W(110) (clean surface), bis(cyclopentadienyl)dimethylhafnium adsorbed on a full inhibitor layer of 3-hexyne (bound by hexyne → C6H9* + ½ H2; 3.4 per nm²), less one molecule per cell,, lateral cell area: 1.48 nm²
functional: optB88-vdW//r2SCAN+rVV10
remark: not checked against measurements
molecular adsorption energy, E(surface + molecule) − E(surface) − E(molecule): -0.94 eV